DFT results

Sr7CdTi6Ir2O24 (P2)
functional: HSE06 hybrid DFT
net magnetization: 0.00 μB per atom

InGa2N3 (Cmc2_1)
functional: HSE06 hybrid DFT
computed direct band gap: 2.19 eV
density ρ: 6.52 g/cm³
formation energy ΔEcp relative to the most competing phases: 38 meV/atom

ε-cobalt monosilicide, (1 1 0) surface, slab: large
functional: r2SCAN meta-GGA
r²SCAN adsorption energy of H2O: -0.26 eV
r²SCAN adsorption energy of NH3: -0.67 eV
r²SCAN relative adsorption energy ΔΔE_ads(H2O − NH3): 0.403 eV

Ba3Nb5O15 (P4/mbm)
functional: r2SCAN meta-GGA
Wulff shape elongation: 1
flatness of the minimum-surface-energy crystal shape: 1.05
Wulff-averaged surface energy: 1.057 J/m2
formation energy ΔEf for a 5 nm crystallite: -3.003 eV per atom
degree of sphericity of the equilibrium crystal habit: 0.93

CrP2O7 (P2_1), (0 1 1) surface
functional: r2SCAN+rVV10
remark: may be polar
surface energy per unit area: 0.85 J/m2

Hf6CoGa2 (P-62m)
functional: r2SCAN meta-GGA
K0: 127 GPa

HoTiO3Cl (C2/m)
functional: r2SCAN meta-GGA
enthalpy of formation: -3.43 eV per atom

AgMnP2S6 (C2)
functional: r2SCAN+rVV10
enthalpy of formation: -0.45 eV per atom